Crystal  Symmetry  Case  Functional  Remark  Result
δ-Al3Ni2  P-3m1  -  BLYP  -  average DOS within approximately ±0.2 eV of the Fermi level 0.248 states/eV per atom
cubic titanium orthosilicate  F-43m  +2.4% shear deformation between [110] and [001]  PBE  without LO-TO splitting  highest-frequency Γ mode without LO–TO splitting 1052 cm-1
monoclinic Ti6CN5  P2/m  +3% axial strain along [010] at fixed cross-section  PBEsol  doubtful: the average over energy may be far from the value at the Fermi level itself, and can even change the other way  average DOS within approximately ±0.4 eV of the Fermi level 0.395 states/eV per atom
AgCuAl  P3m1  -2.4% uniaxial strain along [0001]  PET-OMAD-S (machine-learned potential)  -  mean atomic volume 14.4 Å³/atom
GaAl2P2N  Imm2  -  PBEsol  -  ρ 3.306 g/cc; average distance from each atom to its closest neighbor 2.165 Å; lattice parameter a 3.614 Å; b 3.663 Å; length of lattice vector c 15.15 Å; N-site bond length averaged over the 4 nearest neighbours 2.041 Å
monoclinic Ti3NiSi4 (titanium nickel silicide)  Pm  at 7.5 gigapascals  PBEsol  -  lattice parameter a 4.898 Å; b 3.886 Å; length of lattice vector c 5.671 Å; ρ 4.992 g/cc; average distance from each atom to its closest neighbor 2.408 Å; shortest Si–neighbor distance in the first coordination shell 2.268 Å
cubic cesium manganese fluoride  Pm-3m  -  HSEsol  -  calculated bandgap 5.96 eV
orthorhombic Al-W compound AlW7  Cmmm  -  GFN1-xTB (tight binding)  -  lowest ω_opt(Γ) (< 0 if imaginary) -74.03 cm-1